First-principles data

Calculations on OH* on Co/Si-terminated CoSi2(110) (1.21 nm² cell) with optB88-vdW//rev-vdW-DF2 (remark: not checked against measurements) yield an adlayer formation energy per adsorbate at 0.8/nm², with gaseous H2O and H2 as reference states of -1.07 eV, an adlayer formation energy per adsorbate at 3.3/nm², with gaseous H2O and H2 as reference states of -0.99 eV, an adlayer formation energy per adsorbate at 8.2/nm², with gaseous H2O and H2 as reference states of -0.96 eV and an adlayer formation energy per adsorbate at 13.2/nm², with gaseous H2O and H2 as reference states of -0.90 eV. Calculations on an N,N'-dimethylacetamidinate adlayer on the (10-15) surface of ruthenium (1.35 nm² cell, Me-amd: N,N'-dimethylacetamidinate) with RPBE//rev-vdW-DF2 (remark: not checked against measurements) yield an adlayer formation energy per adsorbate at 0.7 nm⁻², from CH4(g), NH3(g) and H2(g) of 4.03 eV, an adlayer formation energy per adsorbate at 1.5 nm⁻², from CH4(g), NH3(g) and H2(g) of 4.26 eV, an adlayer formation energy per adsorbate at 2.2 nm⁻², from CH4(g), NH3(g) and H2(g) of 4.55 eV, an adlayer formation energy per adsorbate at 3.0 nm⁻², from CH4(g), NH3(g) and H2(g) of 4.59 eV and an adlayer formation energy per adsorbate at 3.7 nm⁻², from CH4(g), NH3(g) and H2(g) of 5.26 eV.